Computed values

compound; space group; case; theory; elastic strain energy [meV per atom]; average in-plane stress (σ_xx + σ_yy)/2 (tensile > 0) [GPa]
scandium aluminate; #12; -0.8% biaxial strain in the (001) plane; DFT-PBEsol; 1.712; -2.756